| formula | space group | system | theory | remark | result |
|---|---|---|---|---|---|
| MgPbBi2 | P4/mmm | - | PET-OMat-S (machine-learned potential) | - | C11 39.50 GPa; C12 46.70 GPa; C13 33.82 GPa; C33 63.03 GPa; C44 9.27 GPa |
| AgAu3In3Pd2 | P-62m | - | PET-MAD-S 1.6 (machine-learned potential) | - | C11 115.6 GPa; C12 137.3 GPa; C13 80.67 GPa; C33 92.48 GPa; C44 7.11 GPa |
| ordered Cd0.75Zn0.25 | Fm-3m | - | PET-OMAD-S (machine-learned potential) | doubtful: the cell is unstable against strain in DFT | C11 42.56 GPa; C12 65.00 GPa; C44 -5.13 GPa |
| Hf3O8Si | I-42m | - | DFT (PBEsol) | doubtful: the cell is unstable against strain in DFT | C11 364.5 GPa; C12 247.2 GPa; C13 134.5 GPa; C33 362.4 GPa; C44 -5.75 GPa |
| MoN2NbZr | R3m | - | PET-OMat-S (machine-learned potential) | - | C11 317.2 GPa; C12 215.0 GPa; C13 185.5 GPa; C33 375.9 GPa; C44 -951.2 GPa |
| AgRhSnZr | F-43m | - | MACE-MPA-0 (machine-learned potential) | - | C11 131.0 GPa; C12 137.7 GPa; C44 62.50 GPa |
| CaCl6Ti | R-3m | - | PET-MAD-S 1.6 (machine-learned potential) | - | C11 5.35 GPa; C12 3.71 GPa; C13 0.65 GPa; C33 70.83 GPa; C44 2.60 GPa |
| Cu2Ru3Si5 | R-3m | - | PET-OMat-S (machine-learned potential) | - | C11 210.7 GPa; C12 178.9 GPa; C13 153.3 GPa; C33 253.2 GPa; C44 -20.59 GPa |
| GaKTe2 | I-42d | - | DFT (r2SCAN) | doubtful: the cell is unstable against strain in DFT | C11 47.81 GPa; C12 19.04 GPa; C13 15.08 GPa; C33 17.64 GPa; C44 10.69 GPa |
| ZrOS | P4/nmm | on the lattice of UOS | PET-OMat-S (machine-learned potential) | - | C11 142.7 GPa; C12 71.80 GPa; C13 67.15 GPa; C33 -6.79 GPa; C44 33.45 GPa |
| Co4NiSi5 | P4/m | - | SevenNet-l3i5 (machine-learned potential) | - | C11 18.42 GPa; C12 362.7 GPa; C13 151.4 GPa; C33 339.9 GPa; C44 49.26 GPa |
| La2O2Si | I4/mmm | - | MACE-MPA-0 (machine-learned potential) | - | C11 123.6 GPa; C12 50.05 GPa; C13 28.15 GPa; C33 65.93 GPa; C44 -7.81 GPa |
| potassium hydroxide | R3m | - | DFT (r2SCAN) | doubtful: the cell is unstable against strain in DFT | C11 38.83 GPa; C12 36.59 GPa; C13 17.85 GPa; C33 24.09 GPa; C44 19.32 GPa |
| HfPdNiAl | F-43m | on the lattice of HfPdAuAl | MACE-MPA-0 (machine-learned potential) | - | C11 106.2 GPa; C12 81.98 GPa; C44 -518.3 GPa |
| C4MoSi2Ta | P3m1 | - | SevenNet-0 (machine-learned potential) | - | C11 268.1 GPa; C12 139.9 GPa; C13 182.3 GPa; C33 329.1 GPa; C44 -37.63 GPa |
| Ac2Cl2SeTe | P-3m1 | - | SevenNet-l3i5 (machine-learned potential) | - | C11 69.96 GPa; C12 80.33 GPa; C13 27.57 GPa; C33 43.69 GPa; C44 17.00 GPa |
| Al4In2N5Sb | P3m1 | - | MACE-MPA-0 (machine-learned potential) | - | C11 187.9 GPa; C12 75.61 GPa; C13 11.61 GPa; C33 104.5 GPa; C44 -3.69 GPa |
| AuPb | P63/mmc | - | PET-OMat-S (machine-learned potential) | - | C11 62.86 GPa; C12 68.44 GPa; C13 60.58 GPa; C33 69.17 GPa; C44 15.79 GPa |
| Pb4S5Zn | R-3m | - | MACE-MPA-0 (machine-learned potential) | - | C11 23.40 GPa; C12 91.26 GPa; C13 45.05 GPa; C33 85.09 GPa; C44 15.28 GPa |
| GaNaO4Pb2 | I-42m | - | DFT (PBEsol) | doubtful: the cell is unstable against strain in DFT | C11 83.00 GPa; C12 63.04 GPa; C13 57.99 GPa; C33 54.70 GPa; C44 -44.84 GPa |
| Rb3Te4V | I-43m | lattice parameters set to K3VTe4 values | DFT (r2SCAN) | - | C11 37.63 GPa; C12 11.14 GPa; C44 -2.76 GPa |
| In3KRb2Sb2 | R-3m | - | MACE-MPA-0 (machine-learned potential) | - | C11 22.16 GPa; C12 13.40 GPa; C13 4.26 GPa; C33 18.18 GPa; C44 0.80 GPa |
| Al2Mo | I4/mmm | lattice parameters set to CoAl2 values | EAM (force field) | doubtful: it relaxed to a cell whose proportions differ from the given one's by over 8% | C11 139.3 GPa; C12 142.8 GPa; C13 124.5 GPa; C33 236.4 GPa; C44 44.90 GPa |
| Cr2CoGe | P4/mmm | - | rVV10 | doubtful: the cell is unstable against strain in DFT | C11 224.3 GPa; C12 263.6 GPa; C13 162.8 GPa; C33 310.1 GPa; C44 104.3 GPa |